Task: estimate the HSE06 hybrid DFT result for MnGe5Cl12 (C2/m, no. 12).
Answer: size of the largest magnetic moment inside any manganese atomic sphere 4.51 Bohr magnetons

Task: estimate the r2SCAN meta-GGA result for YAg3 (Pm-3n, no. 223).
Answer: yttrium 4d occupation number per atom 2.4, mean energy of the filled yttrium 4d states measured from the Fermi level -2.54 eV, silver 4d occupation number per atom 9.8 and mean energy of the filled silver 4d states measured from the Fermi level -5.36 eV

Task: estimate the r2SCAN meta-GGA result for LiEuIrH6 (F-43m, no. 216).
Answer: nearest-neighbour bond length d(Ir–H) 1.67 angstrom, nearest-neighbour bond length d(Eu–H) 2.55 angstrom and nearest-neighbour bond length d(Li–H) 2.55 angstrom

Q: What does r2SCAN meta-GGA give for PdIn2Sn2 (I41/amd)?
A: The unscreened Drude plasma frequency ħω_p is 5.71 eV, the minimum principal-axis bare plasma energy ħω_p,min is 4.83 eV, the energy of the lowest plasmon mode is 11.94 eV, the localised surface plasmon Q factor (−ε1/ε2) for 633 nm light is 0.70, the solar absorptance at zero transmittance is 23 % and the VLT (10 nm film) is 15 %.

Q: What does r2SCAN meta-GGA give for ErTiSi (P4/nmm, no. 129)?
A: The nearest-neighbour bond length d(Ti–Si) is 2.70 angstrom and the nearest-neighbour bond length d(Er–Si) is 2.94 angstrom.

Q: What does r2SCAN+rVV10 give for Ba2Ni2Ga (R-3m, no. 166)?
A: The barium 5d density of states at the Fermi energy per eV per barium atom is 0.77, the nickel 3d density of states at the Fermi energy per eV per nickel atom is 0.60, the gallium 4s density of states at the Fermi energy per eV per gallium atom is 0.036 and the gallium 4p density of states at the Fermi energy per eV per gallium atom is 0.49.

Task: estimate the r2SCAN meta-GGA result for AgCu3S3 (R-3, no. 148).
Answer: volume-specific absorption cross-section σ_abs/V of a small sphere in H₂O (400–700 nm) 13 μm²/μm³ and volume-specific absorption cross-section σ_abs/V of a small sphere in H₂O (700–1350 nm) 26 μm²/μm³

Task: estimate the r2SCAN+U result for BaMo(PO4)2 (P-3).
Answer: incompressibility 54 GPa

Task: estimate the r2SCAN meta-GGA result for Bi2TeO5 (P2_1/c, no. 14).
Answer: formation energy -1.16 eV/atom

Q: What does r2SCAN+rVV10 shifted to the HSE06 gap give for ordered CaBr1.5Cl0.5 (P-3m1, no. 164)?
A: The refractive index in the long-wavelength limit is 1.73, the clamped-ion dielectric permittivity ε(∞) is 3.01, the real part of the complex refractive index at 589 nm is 1.76, the zero-frequency electronic birefringence Δn(0) is 0.032, the double refraction for 589 nm light is 0.034 and the Abbe number Vd is 39.

Q: What does r2SCAN meta-GGA give for Zr3Rh2PdZnAl2 (Amm2, no. 38)?
A: The zirconium 4d occupation number per atom is 3.0, the mean energy of the filled zirconium 4d states measured from the Fermi level is -2.35 eV, the rhodium 4d occupation number per atom is 8.3, the mean energy of the filled rhodium 4d states measured from the Fermi level is -3.01 eV, the palladium 4d occupation number per atom is 9.3 and the mean energy of the filled palladium 4d states measured from the Fermi level is -3.98 eV.

Q: What does r2SCAN+rVV10 give for CsRbP3 (Fmmm, no. 69)?
A: The average partial charge on cesium by Bader partitioning is 0.77 e, the average partial charge on rubidium by Bader partitioning is 0.78 e and the average partial charge on phosphorus by Bader partitioning is -0.51 e.